Computed values

clean Mo(110) compared with amorphous SiO2 with an OH density of 4.1 nm⁻², initial uptake of MoCl5 after the inhibitor 2,2,6,6-tetramethyl-3,5-heptanedione (enol) (100 Pa; a layer with a one-molecule gap in each cell wherever it stays), partial pressure of the precursor: 10 Pa; transition-state theory on r²SCAN+rVV10 (no better than guessing on published processes) (remark: this method missed its lab check on sticking probabilities; first steps on ideal surfaces, not a film's selectivity; one patch of a glass that a learned potential made; the slab has a lower form; this approach missed its lab check on selectivity; uptake on Mo(110) may be too high; uptake on SiO2 is rough); log10 of the uptake rate on Mo(110) over that on SiO2 (250 °C): 0.0; log10 of the uptake rate on Mo(110) over that on SiO2 (400 °C): 0.2; log10 of the uptake rate on Mo(110) over that on SiO2 (550 °C): 0.5